Computed values

When MgFeSnF₆ (space group C2) is calculated with r2SCAN+U, the compression modulus is 61 GPa.